DFT results

Within PBEsol on rescaled r2SCAN geometries, a freestanding 0.42 nm thick membrane with (110) surface orientation, made of TiAl (space group P4/mmm) (indices of the four-atom cell, 3 atomic layers, both faces Al-terminated, 300 K, current along [001]) (remark: not checked against measurements) is found to have a ballistic conductance per width of 3.63 G₀/nm, a ballistic conductance per cross-sectional area of 0.670 ×10¹⁵ S/m², a ratio to the bulk's ballistic conductance per area of 0.903 and a ratio to the bulk's conductivity (at the same constant relaxation time) of 0.848. CH2NH(a) → CH2N(a) + H(a) on the W(110) facet was studied in optB88-vdW//rev-vdW-DF2 (remark: the same calculation in rev-vdW-DF2 missed its lab check), where its activation barrier from the adsorbed reactant equals 0.99 eV and its energy of the transition state relative to the gas-phase reactant equals -1.70 eV. atomic N adsorbed on Rh(111) was studied in RPBE//rev-vdW-DF2 (remark: the same calculation in rev-vdW-DF2 missed its lab check), where its formation energy (against NH3(g) and H2(g)) equals 0.77 eV. Within RPBE at r2SCAN's lattice, a pair made of silicon replacing hafnium and silicon replacing hafnium in HfO2 (space group Pca21) (C1-symmetric defect with net charge 0) is found to have a mean distance from Si to 2 O neighbours (for the defect's Si with the shorter distance to its nearest O, 96-site cell) of 1.715 Å and a mean distance from Si to 3 O neighbours (for the defect's Si with the longer distance to its nearest O, 96-site cell) of 1.766 Å. a Se vacancy near the interface of h-BN on monolayer WSe2 (monolayer WSe2 side of interface 2, 1.6 Å in, site with 3 W neighbours) was studied in HSE06+D3(BJ) (remark: one site in one model; one charge is only metastable; includes a wider rearrangement of the stack; not converged with the cell's size; this method missed its lab check; includes rebonding), where its vertical level above valence band of monolayer WSe2 (charge -1 to -2) equals 2.15 eV, its relaxation energy after the vertical transition (charge -1 to -2) equals 0.16 eV and its mass-weighted displacement ΔQ between the charge states (-1/-2) equals 45.1 amu^½ Å. the reactant complex of the gas-phase protolysis TaF5 + H2O2 → Ta(OOH)F4 + HF (singlet) was studied in ωB97X-D3(BJ), where its Ta-F distance (bond that the reaction breaks) equals 1.91 Å, its Ta-F Mayer bond order (bond that the reaction breaks) equals 0.90, its H-O distance (bond that the reaction breaks) equals 0.98 Å, its H-O Mayer bond order (bond that the reaction breaks) equals 0.94, its Ta-O distance (bond that the reaction forms) equals 2.30 Å and its Ta-O Mayer bond order (bond that the reaction forms) equals 0.36. Within harmonic transition-state theory on r2SCAN+rVV10//rev-vdW-DF2, the reaction AlH(CH3)* → Al(CH3)* + H* on Al-terminated Al3Ti(110) (remark: the same calculation in rev-vdW-DF2 missed its lab check on barriers) is found to have a log10 of the forward rate constant in s⁻¹ (200 °C) of 10.4, a log10 of the forward rate constant in s⁻¹ (300 °C) of 11.0, a log10 of the forward rate constant in s⁻¹ (400 °C) of 11.4 and a log10 of the backward rate constant in s⁻¹ (300 °C, per site at unit coverages) of 10.8. Within transition-state theory on optB88-vdW//r2SCAN+rVV10, the reaction RuCpEt(CO)2 → Ru(C5H5)Et(CO)* + CO (RuCpEt(CO)2 = dicarbonyl(cyclopentadienyl)(ethyl)ruthenium) at a full inhibitor layer of (dimethylamino)trimethylsilane (bound by SiMe3(NMe2) + H* → SiC3H9* + C2H7N; 2.8 per nm²), less one molecule per cell, on non-crystalline SiO2 with 4.1 surface OH groups per square nanometer (supercell area 1.45 nm², p_gas = 10 Pa) (remark: not checked against measurements; one patch of a glass that a learned potential made; the slab has a lower form; with estimated vibrations) is found to have a log10 of the rate constant of the reaction from the adsorbed state in s⁻¹ (250 °C) of -8.6. Within CCSD(T)//ωB97X-D3(BJ), the gas-phase dissociative electron attachment e⁻ + GeH3(SiH3) → GeH3 + SiH3⁻ (remark: not checked against measurements) is found to have a thermochemical threshold energy at 0 K of 1.73 eV. Within HSE06 ΔSCF on r2SCAN+rVV10 geometries, a Cl atom (bonded to Zr, and to Al of the surface; Cl-Zr 2.58 Å, Cl-surface Al 2.29 Å) of intact adsorbed ZrCl4 on bare, unpassivated (0001) surface of the α polymorph of Al2O3 (areal coverage of 0.73 per square nanometer) (remark: its lab check passed, but had no case like this) is found to have a core-level Cl 2p3/2 binding energy (from the vacuum level of the adsorbate-free surface, calibrated to one measured line) of 205.11 eV. CrB-type TaB ((110) surface orientation, in-plane transport direction orthogonal to [001], no grain boundaries, purely diffuse surface scattering) was studied in r2SCAN + a Boltzmann size-effect model (remark: not checked against measurements; its bulk resistivity comes from a calculation that missed its lab check), where its thin-film resistivity at 295 K (5 nm thick) equals 20.3 μΩ cm, its thin-film resistivity at 295 K (10 nm thick) equals 14.6 μΩ cm and its thin-film resistivity at 295 K (20 nm thick) equals 11.5 μΩ cm. The reaction RuCp2 → C10H9Ru* + H* (by C-H scission, with the H going to the surface's N; RuCp2 = bis(cyclopentadienyl)ruthenium) at a full inhibitor layer of trimethoxy(propyl)silane (bound by Si(nPr)(OMe)3 → SiC5H13O2* + CH3O*; 1.7 per nm²), less one molecule per cell, on TiN(100) (clean surface) (supercell area 1.78 nm², p_gas = 10 Pa) was studied in transition-state theory on optB88-vdW//r2SCAN+rVV10 (remark: not checked against measurements; the product can fall back, so it assumes a further step that takes 1 s; with estimated vibrations), where its log10 of the net rate per site in s⁻¹, ignoring competing reactions (150 °C) equals -10.0, its log10 of the net rate per site in s⁻¹, ignoring competing reactions (250 °C) equals -10.4 and its log10 of the net rate per site in s⁻¹, ignoring competing reactions (350 °C) equals -10.6.